Relaxed structures from a DFT study of Hf on Zr's site next to N on O's site in ZrO2 (P21/c); on the O site with 3 Zr at a mean 2.09 Å

They can include metastable forms, forms that only their symmetry keeps from distorting, and reference structures, such as a clean host or a free molecule. Many lattices were held, and may come from another functional. Learned potentials proposed many of the starting structures, and made any amorphous part.

A supercell with the defect (1 Hf, 1 N, 95 O and 47 Zr atoms, charge +2, net moment 1 μB), relaxed in HSE06:
144
Lattice="-4.2917 -10.4497 -5.2508 4.2917 -10.4497 5.2508 -11.1685 5.2249 5.2802" pbc="T T T"
Zr -3.386 -10.239 -3.718
O -4.943 -9.116 -2.746
O -4.495 -11.807 -2.5
O -4.488 -6.576 -2.492
O -2.587 -14.736 -1.853
O -7.766 -9.548 -1.83
O -2.62 -9.542 -1.82
O -2.619 -4.345 -1.833
Zr -6.072 -10.679 -1.541
Zr -6.051 -5.442 -1.52
Zr -3.801 -13.291 -1.107
Zr -8.965 -8.059 -1.086
Zr -3.822 -8.06 -1.086
O -2.095 -17.362 -0.773
O -7.268 -12.168 -0.776
O -2.118 -6.958 -0.758
O -7.26 -6.932 -0.774
O -2.143 -12.101 -0.711
O -12.437 -6.899 -0.73
O -0.222 -19.627 -0.128
O -5.363 -14.403 -0.124
O -0.236 -14.379 -0.117
O -10.519 -9.182 -0.115
O -5.392 -9.197 -0.132
O -0.233 -9.171 -0.104
O -10.537 -3.97 -0.113
O -5.369 -3.958 -0.109
O -0.215 -3.956 -0.127
O -4.942 -11.728 0.112
O -10.085 -6.507 0.135
O -4.931 -6.499 0.134
O -3.048 -13.922 0.816
O -8.177 -8.749 0.795
O -13.348 -3.541 0.793
O -8.207 -3.522 0.795
O -3.028 -3.524 0.788
O -3.092 -8.744 0.894
Zr -1.319 -18.063 1.11
Zr -6.512 -12.868 1.109
Zr -1.347 -12.811 1.128
Zr -11.649 -7.619 1.123
Zr -6.508 -7.594 1.093
Zr -1.356 -7.634 1.13
Zr -11.677 -2.415 1.113
Zr -6.509 -2.4 1.12
Zr -1.321 -2.401 1.098
Zr -4.302 -10.309 1.434
Zr 0.902 -15.457 1.519
Zr -4.217 -15.43 1.542
Zr -9.386 -10.229 1.54
Zr 0.913 -10.219 1.521
Zr -9.428 -5 1.532
Zr -4.245 -4.984 1.525
Zr 0.915 -5.014 1.52
Zr -4.211 0.232 1.541
O -2.524 -16.562 1.844
O -7.723 -6.12 1.848
O -2.529 -0.909 1.836
O -7.661 -11.343 1.861
O -12.867 -6.166 1.905
O -2.554 -6.13 1.856
O -7.743 -0.957 1.885
O -2.57 -11.247 1.982
O -5.808 -14.329 2.51
O -0.656 -14.335 2.507
O -10.938 -9.108 2.526
O -5.651 -9.089 2.535
O -0.685 -9.138 2.541
O -10.982 -3.867 2.534
O -5.818 -3.863 2.518
O -0.65 -3.901 2.5
O -5.795 1.368 2.494
O -5.346 -17.003 2.748
O -5.416 -6.505 2.739
O -10.499 -11.785 2.767
O -5.326 -11.769 2.76
O -0.179 -11.815 2.751
O -10.514 -6.558 2.777
O -0.212 -6.579 2.757
O -10.5 -1.318 2.767
O -5.374 -1.317 2.76
O -8.548 1.049 3.234
O -8.61 -14.771 3.404
O -3.473 -14.774 3.425
O -8.586 -9.522 3.425
O 1.683 -9.543 3.406
O -8.649 -4.286 3.421
O -3.484 -4.32 3.417
Zr -6.925 -15.912 3.743
Zr -6.987 -5.388 3.737
Zr -1.78 -5.435 3.717
Zr -6.924 -0.208 3.722
Zr -12.062 -10.661 3.757
Zr -6.917 -10.677 3.752
Hf -1.63 -10.728 3.819
Zr -12.081 -5.442 3.765
Zr -12.103 -0.23 3.775
Zr 0.523 -8.051 4.149
Zr -4.822 -7.87 4.14
Zr -9.833 -13.288 4.163
Zr -4.66 -13.29 4.165
Zr 0.5 -13.309 4.157
Zr -9.829 -8.052 4.17
Zr -9.844 -2.816 4.198
Zr -4.687 -2.825 4.159
Zr -9.824 2.395 4.164
N -3.455 -9.527 4.33
O -8.123 -12.156 4.474
O -2.926 -12.186 4.478
O 2.196 -12.17 4.459
O -8.11 -6.93 4.491
O -2.998 -6.944 4.483
O -8.16 -1.636 4.512
O -0.999 -9.187 5.145
O -6.25 -3.95 5.147
O -6.195 -9.157 5.192
O -10.923 -11.713 5.398
O -5.803 -11.739 5.382
O -0.606 -11.727 5.386
O -10.946 -6.487 5.408
O -5.792 -6.493 5.412
O -0.637 -6.489 5.389
O -10.957 -1.274 5.407
O -5.785 -1.273 5.39
O -10.934 3.95 5.404
O -3.625 -9.127 5.636
O -3.9 -3.542 6.045
O -9.019 1.644 5.998
O -9.061 -8.747 6.063
O 1.278 -8.725 6.054
O -9.052 -3.515 6.05
Zr -7.386 -7.622 6.4
Zr -2.095 -7.579 6.356
Zr -7.351 -2.372 6.376
Zr -5.189 -10.325 6.835
Zr -5.111 -5 6.809
O -8.553 -11.367 7.124
O -3.442 -6.253 7.109
O -8.557 -6.119 7.115
O -8.563 -0.921 7.147
O -6.69 -9.128 7.792
O -6.663 -3.879 7.777
O -6.231 -6.573 8.025
Zr -7.783 -5.449 9.013
